Calculated properties

Within DFT-LDA, a (0001) slab of trigonal SnGa2Co2 in P-3m1, no. 164 (slab thickness = 14.6 Å) is found to have a vacuum work function of 4.91 eV.
Within AM05, Si substituting for Ga (Si_Ga) in tetragonal Ga2ZnSc3 in P4/mmm, no. 123 (substitution level 1/8) is found to have a near-Fermi-level density of states (DOS, window half-width ≈ 0.4 eV) of 0.586 states/eV per atom.
Ni7Si in Fm-3m was studied in PBEsol+DMFT, where its largest local d moment surviving at long times in the paramagnet equals 0.259 μB and its largest instantaneous d-electron local moment equals 1.044 μB.
Within HSE, a neutral O vacancy (V_O) (next to 1 Ag, 1 Ni and 2 Pt) in orthorhombic PtNiAgO4 in Imma, no. 74 (28-atom cell, chemical potentials of the pure elements) (remark: doubtful: it includes the strain energy of another functional's geometry) is found to have a defect formation energy of 1.83 eV.
Si substituting for As (Si_As) in monoclinic TiBaAs2O8 in C2/m, no. 12 (substitution level 1/8) was studied in HISS, where its calculated highest occupied to lowest unoccupied eigenvalue gap equals 3.481 eV, its total spin magnetic moment of the cell equals 1 μB and its largest on-site spin moment equals 0.742 μB.
rhombohedral AlCu4Ag2 in R3m, no. 160 was studied in PET-OMat-S (machine-learned potential), where its atomic volume equals 14.2 Å³ per atom.
Within r²SCAN, a neutral Zr vacancy (V_Zr) (17-fold site) in hexagonal Sn3Zr5S in P6_3/mcm, no. 193 (36-atom supercell) is found to have a largest host-atom relaxation distance of 0.096 angstrom.
trigonal ordered Hf0.5Ti0.5SSe in P3m1, no. 156 was studied in r2SCAN+D3(BJ), where its calculated maximum gap around the Fermi energy equals 0.286 eV and its calculated highest occupied to lowest unoccupied eigenvalue gap equals 0.286 eV.